Simulation summary

Formula	Symmetry	Case	Theory	Remark	Result	observed
molybdenum(IV) sulfide	-	2D slab, in-plane strain: -1.2%, biaxial	REBO (force field)	-	frequency of the lowest Γ-point optical mode (negative values denote imaginary frequencies) 282.6 cm-1	-
scandium(III) oxide	R-3c	-1% [0001] uniaxial strain	PBEsol	-	frequency of the lowest Γ-point optical mode (negative values denote imaginary frequencies) 208.9 cm-1; average high-frequency dielectric constant 4.835; long-wavelength refractive index n∞ averaged over polarisation directions 2.199; Δn (ne − no) -0.091	unstrained Sc2O3 (Ia-3): electronic permittivity = 4 (from n squared), refractive index = 1.88 (at 550 nm)
W₂TaCN₂	P-6m2	-	PET-OMAD-S (machine-learned potential)	-	frequency of the lowest Γ-point optical mode (negative values denote imaginary frequencies) 116.8 cm-1	-
Be₂CaCS	P3m1	-	PBEsol+D3(BJ)	doubtful	frequency of the lowest Γ-point optical mode (negative values denote imaginary frequencies) 194.3 cm-1	-
rhombohedral BiFeO3	R3c	at 5 GPa	PBEsol	-	frequency of the lowest Γ-point optical mode (negative values denote imaginary frequencies) 99.16 cm-1	-
Fe₃SbO₇	R3m	-	CHGNet 0.3.0 (machine-learned potential)	-	frequency of the lowest Γ-point optical mode (negative values denote imaginary frequencies) -40.74 cm-1	-
SnHfSrBaO₆	Pmmm	-	r2SCAN	-	frequency of the lowest Γ-point optical mode (negative values denote imaginary frequencies) -46.29 cm-1	-
aluminium hydride	R-3c	[0001] axis strained by +2%, remaining dimensions unchanged	PET-OMAD-S (machine-learned potential)	-	frequency of the lowest Γ-point optical mode (negative values denote imaginary frequencies) 268.9 cm-1	-